1. AuNiIn2 [P3m1]: GGA-PBEsol volumetric mass density 10.68 g/cm^3, average nearest-neighbor distance 2.642 Å, a-axis lattice constant 3.234 Å, length of lattice vector c 8.333 Å, mean distance d_avg of the 6 nearest atoms from the Ni site 2.572 Å
2. ZnY2SiN4 [#121]: GGA-PBEsol volumetric mass density 4.894 g/cm^3, average nearest-neighbor distance 1.941 Å, a-axis lattice constant 4.876 Å, length of lattice vector c 9.343 Å, mean distance d_avg of the 4 nearest atoms from the Si site 1.786 Å
3. ZrTeFI [#6]: HSE06+D3 volumetric mass density 5.967 g/cm^3, average nearest-neighbor distance 2.616 Å
4. BiAlCl6 [#148]: r²SCAN volumetric mass density 3.799 g/cm^3, average nearest-neighbor distance 2.384 Å, a-axis lattice constant 6.277 Å, length of lattice vector c 17.24 Å, mean distance between the Cl site and its first-shell neighbors 2.333 Å
5. RuNi3Si2 [#187]: r²SCAN volumetric mass density 8.027 g/cm^3, average nearest-neighbor distance 2.340 Å, a-axis lattice constant 3.994 Å, length of lattice vector c 4.991 Å, mean distance d_avg of the 11 nearest atoms from the Ru site 2.524 Å
6. In3BP2As2 [#35]: HSE volumetric mass density 5.199 g/cm^3, average nearest-neighbor distance 2.271 Å, a-axis lattice constant 7.949 Å, unit-cell parameter b 8.050 Å, length of lattice vector c 5.660 Å, mean distance d_avg of the 4 nearest atoms from the B site 2.109 Å
7. SnB2ZrO6 [#148]: r²SCAN volumetric mass density 4.474 g/cm^3, average nearest-neighbor distance 1.567 Å, a-axis lattice constant 5.050 Å, length of lattice vector c 16.51 Å, mean distance d_avg of the 6 nearest atoms from the Zr site 2.097 Å
8. Hf4Co3Au [Pm]: r²SCAN volumetric mass density 13.52 g/cm^3, average nearest-neighbor distance 2.623 Å, a-axis lattice constant 5.225 Å, unit-cell parameter b 4.099 Å, length of lattice vector c 6.584 Å, lattice parameter β (conventional cell) 108.7 deg
9. cubic TiS2 [#227], (110) biaxial strain, ε = -1%: r²SCAN volumetric mass density 3.197 g/cm^3, average nearest-neighbor distance 2.419 Å, shortest Ti–X distance (X in the first shell) 2.418 Å, longest Ti bond length in the first coordination shell 2.428 Å, strain perpendicular to the (110) plane 0.597 %; vs experiment: unstrained TiS2 (P-3m1): density = 3.22 g/cm³ (approximate)
10. FeSCl [#12]: rev-vdW-DF2 volumetric mass density 3.918 g/cm^3, average nearest-neighbor distance 2.252 Å, a-axis lattice constant 11.40 Å, unit-cell parameter b 3.271 Å, length of lattice vector c 5.672 Å, lattice parameter β (conventional cell) 98.58 deg
11. Ge3SSe3Te2 [P3m1]: r2SCAN+D3(BJ) volumetric mass density 5.728 g/cm^3, average nearest-neighbor distance 2.593 Å, a-axis lattice constant 3.611 Å, length of lattice vector c 19.06 Å, mean distance d_avg of the 6 nearest atoms from the Ge site 2.627 Å
12. HfWO4 [#12]: r²SCAN volumetric mass density 8.820 g/cm^3, average nearest-neighbor distance 1.971 Å, a-axis lattice constant 12.82 Å, unit-cell parameter b 4.017 Å, length of lattice vector c 6.608 Å, lattice parameter β (conventional cell) 109.4 deg
13. NbMo2O8 [C2/m]: GGA-PBEsol volumetric mass density 3.852 g/cm^3, average nearest-neighbor distance 1.808 Å, a-axis lattice constant 9.370 Å, unit-cell parameter b 5.887 Å, length of lattice vector c 6.562 Å, lattice parameter β (conventional cell) 100.6 deg
14. Cd3Se2Te [#164]: rev-vdW-DF2 volumetric mass density 6.952 g/cm^3, average nearest-neighbor distance 2.886 Å, a-axis lattice constant 4.097 Å, length of lattice vector c 10.23 Å, mean distance between the Cd site and its first-shell neighbors 2.902 Å
15. Fe2Si [#164], (11-20)-layered antiferromagnetic order: GGA-PBEsol volumetric mass density 7.436 g/cm^3, average nearest-neighbor distance 2.357 Å; vs experiment: Fe2Si (phase not stated): density = 7 g/cm³
16. Cu2CdSnSe3Te [#38]: r²SCAN volumetric mass density 5.773 g/cm^3, average nearest-neighbor distance 2.497 Å, a-axis lattice constant 8.450 Å, unit-cell parameter b 8.412 Å, length of lattice vector c 11.70 Å
17. Hf2S3Te [P3m1]: r2SCAN+D3(BJ) volumetric mass density 6.607 g/cm^3, average nearest-neighbor distance 2.597 Å, a-axis lattice constant 3.704 Å, length of lattice vector c 12.28 Å, mean distance d_avg of the 6 nearest atoms from the Hf site 2.626 Å
18. Nb4MnCrB4 [#83]: r²SCAN volumetric mass density 7.661 g/cm^3, average nearest-neighbor distance 2.169 Å, a-axis lattice constant 5.893 Å, length of lattice vector c 3.257 Å, mean distance d_avg of the 12 nearest atoms from the Mn site 2.601 Å
19. ordered TiSe0.25Te1.75 [#156]: r2SCAN+rVV10 volumetric mass density 5.878 g/cm^3, average nearest-neighbor distance 2.755 Å, a-axis lattice constant 3.729 Å, length of lattice vector c 27.29 Å, mean distance d_avg of the 6 nearest atoms from the Ti site 2.766 Å
20. Ru4CuRh3Co6 [#6]: GGA-PBEsol volumetric mass density 10.94 g/cm^3, average nearest-neighbor distance 2.520 Å, a-axis lattice constant 4.501 Å, unit-cell parameter b 2.612 Å, length of lattice vector c 14.67 Å, lattice parameter β (conventional cell) 95.96 deg
21. SnCo2SeS2 [C2/m]: r²SCAN volumetric mass density 6.249 g/cm^3, average nearest-neighbor distance 2.305 Å, a-axis lattice constant 11.86 Å, unit-cell parameter b 6.710 Å, length of lattice vector c 5.073 Å, lattice parameter β (conventional cell) 90.74 deg
22. SrAg2Pt [#63]: r²SCAN volumetric mass density 9.378 g/cm^3, average nearest-neighbor distance 2.831 Å, a-axis lattice constant 4.560 Å, unit-cell parameter b 10.29 Å, length of lattice vector c 7.523 Å, mean distance d_avg of the 6 nearest atoms from the Ag site 2.919 Å
23. RuNi2Si4 [#166]: r²SCAN volumetric mass density 5.898 g/cm^3, average nearest-neighbor distance 2.329 Å, a-axis lattice constant 3.579 Å, length of lattice vector c 25.19 Å, mean distance d_avg of the 8 nearest atoms from the Ru site 2.516 Å
24. ordered Zr0.75Ti0.25O2 [#215], (001) biaxial strain, ε = -2.4%: HSE volumetric mass density 5.924 g/cm^3, average nearest-neighbor distance 1.972 Å, shortest Zr–X distance (X in the first shell) 2.052 Å, longest Zr bond length in the first coordination shell 2.340 Å, strain perpendicular to the (001) plane 1.914 %